{"compound": "Y-Ni-Au compound YNiAu", "space_group": "P2_1/c, no. 14", "system": "(001) face, t_film = 3.4 Å", "method": "PBEsol", "D(E) averaged from about 0.2 eV below to about 0.2 eV above EF [states/eV per atom]": 0.672}
{"compound": "Ti-Au-Cu compound TiAuCu2", "space_group": "Fm-3m, no. 225", "method": "r2SCAN", "incompressibility [GPa]": 168}
{"compound": "Hf3Cu", "space_group": "P4/mmm", "system": "Ti substituting for Hf (13-fold site), 1 in 24", "method": "r2SCAN+rVV10", "D(E) averaged from about 0.4 eV below to about 0.4 eV above EF [states/eV per atom]": 0.875}
{"compound": "CsCl-type BeCu", "system": "(110) face, t_film = 15.1 Å", "method": "TM", "remark": "doubtful: the cell isn't fully relaxed", "E_vac − EF [eV]": 5.1}
{"compound": "Pb3S2Se", "space_group": "P4/mmm, no. 123", "system": "neutral vacant Se site (VSe), 24-atom host supercell, chemical potentials taken from the elemental phases", "method": "r2SCAN", "formation energy E_f [eV]": 2.1}
{"compound": "InGa2P2Sb", "space_group": "Imm2", "system": "(010) surface, 10.3 Å film", "method": "LDA", "IP [eV]": 4.6}
{"compound": "Mg4Se2IBr3", "space_group": "Cm, no. 8", "method": "PET-OMAD-S+D3(BJ) (machine-learned potential)", "average volume per atom [A^3/atom]": 24}
{"compound": "Ti3MoNi2", "space_group": "P4/mmm", "system": "neutral Ti vacancy (next to 4 Mo, 4 Ni and 6 Ti), 24-atom cell", "method": "r2SCAN", "D(E) averaged from about 0.4 eV below to about 0.4 eV above EF [states/eV per atom]": 1.005}
{"compound": "Sc4GaC2Bi", "space_group": "P-6m2, no. 187", "system": "(11-20) face, t_film = 8.4 Å", "method": "HISS", "remark": "doubtful: it includes the strain energy of another functional's geometry", "specific surface energy [J/m²]": 1.5}
{"compound": "cesium thallium niobium telluride CsTl2NbTe4", "space_group": "I-42m, no. 121", "system": "(001) face, t_film = 4.5 Å", "method": "HSE06", "calculated bandgap energy [eV]": 2.6}
{"compound": "vanadium ruthenium germanide V2Ru3Ge2", "space_group": "R3m, no. 160", "system": "(11-20) face, t_film = 10.4 Å", "method": "r2SCAN", "E_vac − EF [eV]": 4.5}
{"compound": "Ti4AlC2S", "space_group": "P-6m2, no. 187", "system": "(11-20) face, t_film = 6.2 Å", "method": "r2SCAN", "specific surface energy [J/m²]": 2.4}
{"compound": "strontium rhodium fluoride SrRhF6", "space_group": "R-3m, no. 166", "system": "(11-20) face, t_film = 3.6 Å", "method": "HISS", "calculated bandgap energy [eV]": 3.8}
{"compound": "Sr2Ni2As2N", "space_group": "C2/m", "system": "(010) surface, 5.9 Å film", "method": "r2SCAN", "D(E) averaged from about 0.2 eV below to about 0.2 eV above EF [states/eV per atom]": 0.645}
{"compound": "Cu2ZnSnSe2Te2", "space_group": "Fmm2, no. 42", "system": "neutral Zn antisite on the Cu site (ZnCu), 32 atoms per supercell", "method": "LDA", "D(E) averaged from about 0.4 eV below to about 0.4 eV above EF [states/eV per atom]": 0.209}
{"compound": "alpha-MoB2", "space_group": "P6/mmm, no. 191", "system": "neutral vacant Mo site (VMo), 24 atoms per supercell", "method": "AM05", "remark": "doubtful: the average over energy may be far from the value at the Fermi level itself, and can even change the other way", "D(E) averaged from about 0.4 eV below to about 0.4 eV above EF [states/eV per atom]": 0.457}